| compound | symmetry | system | method | remark | result |
|---|---|---|---|---|---|
| Ta5TiFe2 | P-4m2 | - | AM05 | - | density of states within about 0.4 eV of the Fermi level 0.904 states/eV per atom |
| CsZnInCl6 | P312 | - | HSEsol | - | calculated smallest direct gap 5.090 eV |
| antifluorite dimagnesium germanide | - | Au_{Mg} defect, 1 in 16 | AM05 | doubtful: the moment doesn't fit the electron count, so bands are partly filled on this k-mesh | net spin moment of the cell 0.564 μB; largest spin moment on one atom 0.037 μB |
| Sr5SSe4(1 0 0) | #139 | 4.4 Å film | HISS | - | electron affinity 1.90 eV |